Simulation summary

Crystal; Symmetry; Case; Method; Remark; Result
gas-phase reaction WOCl4(NHMe2) → WOCl4 + HNMe2; -; -; ωB97M(2)//PBE0-D3(BJ); this method missed its lab check; bond-breaking enthalpy at 298 K 111.3 kJ mol⁻¹
Co/Si-terminated CoSi(100) with adsorbed CH2N; -; -; RPBE//rev-vdW-DF2; the same calculation in rev-vdW-DF2 missed its lab check; formation energy w.r.t. CH4(g) + NH3(g) + H2(g) 1.98 eV
amorphous In-Ga-Zn-O (In:Ga:Zn = 4:2:3); -; "O atom (bonded to 2 In and 2 Zn; 3.28 Å from the defect) at interstitial H (charge +1; as a hydroxyl; nearest metals Ga at 2.5 Å, In at 2.5 Å, In at 2.6 Å, Ga at 2.7 Å and In at 2.8 Å)"; r²SCAN; "such values missed their lab check; a learned potential made the glass"; "¹⁷O NMR quadrupolar coupling parameter C_Q 1.95 MHz; quadrupole asymmetry parameter η 0.70"
wurtzite Al0.75Sc0.25N with Zn on 6.25% of the cation sites and compensating vacancies on 2.08% of the N sites; -; stress-free, one quasi-random Al33Sc12Zn3N47 cell; r2SCAN+rVV10; this method missed its lab check; k_t² 14.3 %
hydrogen-terminated Si(001)-2×1 surface; -; reaction GeCl2(g) + H* → GeHCl2* (insertion in a surface bond) at a surface Ge atom next to Ge, 2.36 nm² cell; transition-state theory on r2SCAN+rVV10; not checked against measurements; "log10(r/s⁻¹) per free site from the gas at 1 Torr and 400 °C -2.8; log10(r/s⁻¹) per free site from the gas at 1 Torr and 600 °C -1.8; log10(r/s⁻¹) per free site from the gas at 1 Torr and 800 °C -1.1; log10(r/s⁻¹) per free site from the gas at 1 Torr and 1000 °C -0.6; log10 of the rate constant (s⁻¹) for reaction from the adsorbed state at 400 °C 4.1; log10 of the rate constant (s⁻¹) for reaction from the adsorbed state at 600 °C 6.1"
the reaction Ir(EtCp)(cod)(g) + SiCl4(g) + 9/2 H2(g) → IrSi(s) + cyclo[C(CHCH3)CHCHCHCH](g) + 2 C2H4(g) + C2H2(g) + 2 CH4(g) + 4 HCl(g); -; cod: 1,5-cyclooctadiene; CCSD(T) with measured sublimation enthalpies and rev-vdW-DF2's formation energy of the solid; -; enthalpy of reaction at 298 K 3.92 eV
adsorbed TaH2 + adsorbed H → adsorbed TaH + adsorbed H2 on Si-terminated TaSi2(10-12); -; -; rev-vdW-DF2; "this method puts whole depositions too far uphill; the surface itself rearranges"; ΔrE for separately adsorbed species 0.88 eV
gas-phase reaction ZrCl3(OiPr) → ZrCl3(OH) + propene; -; -; transition-state theory on ωB97M-V//PBE0-D3(BJ); not checked against measurements; "log10(k∞/s⁻¹) at 200 °C -11.5; log10(k∞/s⁻¹) at 300 °C -7.1; log10(k∞/s⁻¹) at 400 °C -4.0"
amorphous InGaZnO4 of low density (4.75 g/cm³); -; "O atom (bonded to 1 In, 1 Ga and 1 Zn; 3.53 Å from the defect) at interstitial H (charge -1; as a hydroxyl; nearest metals Zn at 2.6 Å, Zn at 2.6 Å, In at 2.7 Å, Ga at 2.8 Å and Ga at 3.1 Å)"; HSE06 on r2SCAN geometries; "such values missed their lab check; a learned potential made the glass; metals trap two of the electrons, and in HSE06 such forms are almost never as stable as charge +1; the sign means little, as η is near 1"; ¹⁷O NMR quadrupolar coupling parameter C_Q -4.89 MHz
the reaction H2* → 2 H* on Mo(321) precovered with 5.4 SiCl per nm²; -; 1.11 nm² cell; rev-vdW-DF2; "not checked against measurements; an adsorbed state may be short-lived; it may split as it lands; the layer is metastable"; ΔrE for separately adsorbed species -0.82 eV
free pair of neutral fluorine and sulfur atoms; -; lowest electronic state found, spin-unrestricted; scalar-relativistic r2SCAN; -; "Nα − Nβ at R = 0.8 Å 1; Nα − Nβ at R = 0.9 Å 1; Nα − Nβ at R = 1 Å 1; Nα − Nβ at R = 1.1 Å 1; Nα − Nβ at R = 1.2 Å 1; Nα − Nβ at R = 1.3 Å 1"
amorphous indium-gallium oxide (1:1 In:Ga); -; O atom (bonded to 3 In and 1 Ga at 1.93 to 2.39 Å), defect-free, quenched sample 2; r²SCAN; "such values missed their lab check; a learned potential made the glass"; "¹⁷O NMR quadrupolar coupling parameter C_Q -1.37 MHz; quadrupole asymmetry parameter η 0.60"
gaseous MoI3⁺; -; triplet, cation of: molybdenum triiodide; PBE0-D3(BJ)//ωB97X-D3(BJ); the singlet is spin-contaminated, so the true gap may differ much; ΔE(triplet → singlet) excluding zero-point energy 0.30 eV
Na interstitial in a-Ti42Si8N50; -; relaxed from the largest voids, mean over sites; RPBE on r2SCAN geometries; "the same calculation in r2SCAN missed its lab check; a learned potential made the glass; other atoms move most in some hops; single hops understate the barrier to diffusion"; "activation energy of the lowest-barrier elementary jump 1.63 eV; solution energy at the transition state of the lowest-barrier hop (bulk Na reference) 1.64 eV"
bare W(110); -; "reaction WOCl4 → WOCl3* + Cl* at a full inhibitor layer of butanethiol (bound by BuSH → C4H9* + S* + ½ H2; 2.7 per nm²), less one molecule per cell,, 1.48 nm² cell"; optB88-vdW//r2SCAN+rVV10; not checked against measurements; reaction energy to the adsorbed products, relative to the separated reactants -3.83 eV
substitutional C on one Si site 4.1 Å below the Si-terminated NbSi2(10-12) surface; -; -; RPBE on rescaled rev-vdW-DF2 geometries; the same calculation in rev-vdW-DF2 missed its lab check on pure metals; substitutional defect formation energy (μ_C from gaseous CH4 minus 2 H2, μ_Si from bulk solid Si) 4.63 eV
amorphous WO3 surface bearing 4.1 OH groups per square nanometer, a model of the native oxide on W metal; -; "bis(ethylcyclopentadienyl)ruthenium adsorbed on a full inhibitor layer of trimethoxy(propyl)silane (bound by Si(nPr)(OMe)3 + H* → SiC5H13O2* + CH4O; 2.0 per nm²), 1.46 nm² cell"; HSE06-D3(BJ)//r2SCAN+rVV10; "not checked against measurements; one patch of a glass that a learned potential made"; molecular adsorption energy (negative if bound) -0.88 eV
gas-phase reaction Al(iPr-amd)I2 → AlHI2 + CH3CH(CH3)NC(CH3)NC(CH3)CH3; -; iPr-amd: N,N'-diisopropylacetamidinate; optB88-vdW//PBE0-D3(BJ); "the same calculation in ωB97M-V missed its lab check on main-group barriers; the saddle lies below the separated products; a bond opens before this saddle, over an unknown barrier"; activation enthalpy at 298 K (one step) 160.9 kJ mol⁻¹
NiSi; Pnma, #62; freestanding [001]-oriented nanowire, 1.26 nm in diameter,, 58 atoms per repeat, as Ni29Si29; r²SCAN; partly reconstructed from the ideal cut; "average bond length change upon relaxation from the ideal cut -0.3 %; maximum transverse internuclear separation d_max in the wire 11.8 angstrom"
the transition state in the aqueous cleavage of the Si-C bond of Si(OH)2F-CH2SiH3 (a cluster model of SiC or SiCO) by HF; -; "3 further explicit waters, etchant at 1 mol/L, direct path with no adduct; at this point: Si-F forms, Si-C breaks and 3 H transfers"; ωB97M-V/SMD//B3LYP-D4; -; "WBI(Si–C_leaving) 0.48; IAO charge on the central Si atom 1.90 e; net atomic charge of the leaving C from IAO population analysis -1.09 e; Wiberg bond index of the forming Si–F bond 0.46"
gas-phase dissociation CoH(chd) → Co(chd) + H; -; chd: 1,3-cyclohexadiene; B2GP-PLYP-D3(BJ)//ωB97X-D3(BJ); "not checked against measurements; spin-contaminated; a ground state's spin is unsure"; dissociation energy at 0 K 3.10 eV
a-HfO2 between two TiN(001) contacts; -; "Hf atom (bonded to 6 O at 2.05 to 2.13 Å; 5.4 Å into the amorphous HfO2 from the electrode's outer plane) in a stack"; r²SCAN; "one small model of the interface; the stack has a lower, rebuilt form"; ground-state Bader charge of Hf 2.69 e
non-polar orthorhombic (Pbcn) Hf0.5Zr0.5O2; -; clamped to the polar phase's (111) plane at +3% biaxial strain, in its own lowest orientation, one quasi-random Hf16Zr16O64 cell; HSE06 on r2SCAN+rVV10 geometries; not checked against measurements; "energy of the highest filled state with respect to the polar Pca2_1 film's, with the anions as the alignment reference -0.27 eV; CBM position referenced to the CBM of the polar Pca21 film, using anion alignment 0.17 eV"
polar Pca2₁ phase of HfO2 with 6.25 cat.% Gd and 6.25 cat.% Nb; -; stress-free, one quasi-random Hf28Gd2Nb2O64 cell; DFT-LDA; not checked against measurements; "B_VRH 230 GPa; arithmetic mean of the Voigt and Reuss shear moduli 114 GPa"